When the gas-phase dissociative electron attachment e⁻ + CF2=CFCH=CH2 → CH2CHCFCF⁻ + F (parent molecule: 1,1,2-trifluoro-1,3-butadiene) is calculated with CCSD(T)//ωB97X-D3(BJ) (remark: not checked against measurements), the thermochemical threshold energy at 0 K is 3.15 eV.
When the noncentrosymmetric orthorhombic Pca2₁ polymorph of Hf$_{0.5}$Zr$_{0.5}$O$_2$ (Hf$_{16}$Zr$_{16}$O$_{64}$ SQS supercell, one configuration, matched to the polar phase's (111) plane at +1% biaxial strain, own lowest-energy orientation) is calculated with HSE06 on r²SCAN+rVV10 geometries (remark: not checked against measurements), the calculated band gap is 5.7 eV.